crystal & symmetry & case & functional & remark & activation energy for migration under hydrostatic strain, volume change -1.5% [eV] & activation energy for migration under hydrostatic strain, volume change +1.5% [eV] & migration energy at -2% biaxial strain in the (001) plane for the most favorable orientation [eV] & migration energy at +2% biaxial strain in the (001) plane for the most favorable orientation [eV] & migration energy at -1% strain under uniaxial stress along [110], most favorable orientation [eV] & migration energy at +1% strain under uniaxial stress along [110], most favorable orientation [eV] \\
\hline
MgO & Fm-3m & C migration by the vacancy mechanism, path: the lowest for long-range travel, on O's site, paired with a vacancy of O, charge 0 & r2SCAN & a change of spin could lower the barrier; the supercell may bias an open shell's anisotropy; not checked against measurements & 4.119 & 3.842 & 4.165 & 3.635 & 4.016 & 3.862 \\